| Crystal | Symmetry | Functional | Result |
|---|---|---|---|
| SrCu₃Si₄O₁₂ | Im-3 | PBEsol | arithmetic mean of the Voigt and Reuss shear moduli 167.6 GPa; VRH Young's modulus 412.6 GPa; stiffness matrix element C11 460.9 GPa; stiffness matrix element C12 153.3 GPa; stiffness matrix element C44 177.4 GPa; largest atomic spin magnetic moment 0.606 Bohr magnetons |
| Ag₂Ni₂TeO₆ | C2/m | PBEsol+SOC | D(E) averaged from about 0.4 eV below to about 0.4 eV above EF 0.288 states/eV per atom; largest atomic spin magnetic moment 1.471 Bohr magnetons; max. abs. orbital moment on a single atom 0.118 Bohr magnetons |